Computed values

Sr3CaRh4Sn4 (I4mm) by PBEsol → density of states within about 0.4 eV of the Fermi energy 0.687 states/eV per atom, G_H 28.74 GPa, Hill-averaged Young's modulus 73.04 GPa, ω_max(Γ) of the simulation cell 199.9 cm-1, mixing enthalpy with respect to P4/nmm SrRhSn and P4/nmm CaRhSn 2.823 meV per atom, Hill-averaged Poisson ratio 0.271
La2AlPtGe2 (Pc) by optB86b-vdW → density of states within about 0.4 eV of the Fermi energy 0.612 states/eV per atom
Au2AgCd (P4/mmm) by PBEsol → density of states within about 0.4 eV of the Fermi energy 0.287 states/eV per atom, ω_max(Γ) of the simulation cell 156.8 cm-1
Zn3N2 (C2/m) by r2SCAN → density of states within about 0.4 eV of the Fermi energy 0.029 states/eV per atom
β-YAl3 (R-3m) by rSCAN → density of states within about 0.4 eV of the Fermi energy 0.321 states/eV per atom
antiperovskite La3AlC by LAK → density of states within about 0.4 eV of the Fermi energy 0.593 states/eV per atom
Ta2Nb3VN6 (P-6m2) by HSE06 → density of states within about 0.4 eV of the Fermi energy 0.183 states/eV per atom
PdSn2 (Fm-3m) by HSE06 (remark: doubtful) → density of states within about 0.4 eV of the Fermi energy 0.283 states/eV per atom